Computed values

Within HISS, NbRh4Al5 (110) (P4/mmm) (4.2 Å film) (remark: doubtful: the k-mesh, or the interpolation on it, may be too coarse) is found to have a work function φ of 4.6 eV.
Rb2PdBr4Cl2 (101) (I4/mmm) (5.9 Å film) was studied in TASK, where its ionization energy equals 6.6 eV.
YZn2Al2 (I4/mmm) was studied in GAM, where its DOS within ~0.4 eV of E_F equals 0.251 states/eV per atom, its arithmetic mean of the Voigt and Reuss shear moduli equals 55.71 GPa, its VRH Young's modulus equals 138.5 GPa, its C11 equals 127.6 GPa, its C12 equals 68.30 GPa and its C13 equals 70.19 GPa.
TlHgInBr6 (P312) was studied in DFT-r2SCAN, where its electron effective mass m* equals 0.61 m_e.
LaBiO4 (C2/c) was studied in DFT-PBEsol, where its strong-absorption edge at α = 10 × 10⁴ cm⁻¹ equals 2.022 eV, its R(589 nm) equals 22.05 %, its index of refraction at 589 nm equals 2.663, its extinction coefficient k at 589 nm equals 0.498, its index of refraction at 193 nm equals 2.366 and its extinction coefficient k at 193 nm equals 1.263.
Within MEAM (force field), D022 WNi3 is found to have a volume of 12 Å^3/atom.
An ultrathin sheet of USeO5 (P21/m) (2 layers) was studied in rVV10, where its E_vac − E_CBM equals 5.2 eV.
Within DFT-PBEsol, a substitutional N impurity at the As site in ordered GaP0.25As0.5Sb0.25 (P-4m2) (1 in 8) is found to have a calculated HOMO-LUMO energy gap ΔE_HL of 0.000 eV.
Within DFT-HSE06, the (10-10) surface of NbPdSi (P-62m) (9.2 Å film) is found to have a work function φ of 4.2 eV.
Ti2VMo2 (0001) (R-3m) (4.5 Å film) was studied in DFT-PBEsol, where its work function φ equals 3.6 eV.
W3Cr2 (P4/mmm) was studied in PET-OMat-S (machine-learned potential), where its volume equals 14 Å^3/atom.
A neutral Cu vacancy in Y2ScNiCu2Al3 (Amm2) (36-atom cell, from the pure elements) was studied in DFT-r2SCAN, where its E_form equals 1.0 eV.
Within DFT (LDA), a neutral missing Co atom (9-fold site) in Sc3Co2In4 (P-6) (27-atom cell, from the pure elements) (remark: doubtful: it includes the strain energy of another functional's geometry) is found to have an E_form of 1.4 eV.
Within SCAN+rVV10, KCrS2 (P-3m1) is found to have a net spin moment of 0.8 μ_B/atom.
Within DFT-r2SCAN, HfN (10-10) (P63/mmc) (8.1 Å film) is found to have a work function φ of 3.9 eV. In experiments on HfN (Fm-3m), the work function is 3.7 eV.
Within DFT-r2SCAN, Sb substituting for Te in Ag5PO4Te (P4/nmm) (1 in 4) is found to have an energy of substitution of 0.7 eV.
Within DFT (LDA), Sb substituting for Sn in fluorite-type PtSn2 (Fm-3m) (1 in 16) is found to have an energy of substitution of 0.5 eV.
Within DFT-r2SCAN, Ba2Au4Zn3Ga (P-4m2) is found to have an a of 4.747 Å and a cell length c of 10.08 Å.
Within DFT-PBEsol, neutral antisite P on the Ga sublattice (site 1 of 2) in InGa2P3 (R3) (24-atom cell, from the pure elements) is found to have an E_form of 2.2 eV.
Within DFT-r2SCAN, a substitutional Nb impurity at the Ta site in TaMoSi2C4 (P3m1) (1 in 4) is found to have a DOS within ~0.4 eV of E_F of 0.353 states/eV per atom.
TmPtP (11-20) (P-6m2) (4.1 Å film) was studied in DFT-PBEsol, where its surface formation energy equals 1.5 J m⁻².
Rh2Pd (0001) (P-3m1) (6.6 Å film) was studied in DFT-HSE06, where its DOS within ~0.2 eV of E_F equals 1.291 states/eV per atom.
Ba2WO3F4 (Cc) was studied in DFT-HSE06, where its calculated widest DOS gap near the Fermi level E_F equals 5.388 eV and its calculated HOMO-LUMO energy gap ΔE_HL equals 5.388 eV.
Cd2Ta2O7 (C2/m) was studied in HSE06+BSE, where its median of the energy distribution of optical transitions equals 8.095 eV.
Within DFT-r2SCAN, a neutral missing Mg atom in MgCuO2 (Cmme) (32-atom cell) is found to have an average outward relaxation of the first-neighbor shell around the defect of 0.114 Å and a largest displacement magnitude among host-lattice atoms of 0.126 Å.
LaY2Fe8Ni (R3m) was studied in DFT-r2SCAN, where its DOS within ~0.4 eV of E_F equals 0.795 states/eV per atom, its spin polarization around the Fermi energy equals -58.54 %, its maximum spin magnetic moment on a single atom equals 2.733 Bohr magnetons and its mixing energy relative to LaY2Ni9 and LaY2Fe9 in the R-3m structure equals 0.678 meV/atom.
The (11-20) surface of TaW4Mo (P-3m1) (11.2 Å film) was studied in DFT-HSE06, where its work function φ equals 4.8 eV.
Within vdW-DF-C09, A15 Nb3Al (Pm-3n) is found to have a DOS within ~0.4 eV of E_F of 1.289 states/eV per atom.
Within DFT-PBEsol, SnGe4Se4Te (R3m) is found to have a bulk modulus K of 47 GPa.
Within PBEsol+DMFT, ScNi2Zn (P4/mmm) is found to have a maximum dynamically screened moment of a d shell in the paramagnetic state of 0.054 Bohr magnetons, a maximum short-time (τ = 0) d-shell moment of 0.965 Bohr magnetons and a ratio of the quasiparticle effective mass to the band mass of 1.196.
Within DFT-r2SCAN, ZnReF6 (R-3) is found to have a ΔE_f of -2.4 eV/atom.
The (001) surface of IrAl3 (Cmcm) (16.9 Å film) was studied in MS-B86bl (remark: doubtful: it includes the strain energy of another functional's geometry), where its surface formation energy equals 1.9 J m⁻².